DFT results

monoclinic PdSiS₃ in C2/m
functional: sX-LDA
theoretical band gap: 2.0 eV